Calculated properties

PBEsol with spin–orbit coupling predicts that In3 La3 Rh1 Sn2 [P$\bar{6}$2m, hexagonal] has a transition temperature T$_c$ calculated with μ* set to 0.10 of 0.00 K and a transition temperature T$_c$ calculated with μ* set to 0.16 of 0.00 K.
r²SCAN predicts that Ge4 La3 Pd4 [Immm, orthorhombic] has a transition temperature T$_c$ calculated with μ* set to 0.10 of 5.5 K and a transition temperature T$_c$ calculated with μ* set to 0.16 of 3.3 K.
r²SCAN gives rock-salt thorium monoarsenide a transition temperature T$_c$ calculated with μ* set to 0.10 of 0.55 K and a transition temperature T$_c$ calculated with μ* set to 0.16 of 0.00 K.
r²SCAN gives Sr1 Zn11 [I4$_1$/amd, tetragonal] a transition temperature T$_c$ calculated with μ* set to 0.10 of 0.00 K and a transition temperature T$_c$ calculated with μ* set to 0.16 of 0.00 K.
r²SCAN predicts that Al4 Ba1 [I4/mmm, tetragonal] has a transition temperature T$_c$ calculated with μ* set to 0.10 of 0.12 K and a transition temperature T$_c$ calculated with μ* set to 0.16 of 0.00 K.
r²SCAN predicts that ordered W$_{0.5}$Mo$_{0.5}$ [Fd$\bar{3}$m, cubic] has a transition temperature T$_c$ calculated with μ* set to 0.10 of 0.16 K and a transition temperature T$_c$ calculated with μ* set to 0.16 of 0.00 K.
r²SCAN gives CrB-type ThCo a transition temperature T$_c$ calculated with μ* set to 0.10 of 0.90 K and a transition temperature T$_c$ calculated with μ* set to 0.16 of 0.22 K.
r²SCAN gives Cu3 Rh2 Zn3 [Pmmm, orthorhombic] a transition temperature T$_c$ calculated with μ* set to 0.10 of 0.00 K and a transition temperature T$_c$ calculated with μ* set to 0.16 of 0.00 K.